First-principles data

Formula & Case & Method & Remark & Mixing energy relative to isostructural SnGeSe$_{4}$ and SnGeTe$_{4}$ sheets [meV atom⁻¹] \\
\hline
ordered Sn$_{0.5}$Ge$_{0.5}$Te$_{1.5}$Se$_{0.5}$ & two-dimensional (2D) nanosheet & DFT-LDA & doubtful: it includes the strain energy of another functional's geometry & 15.35 \\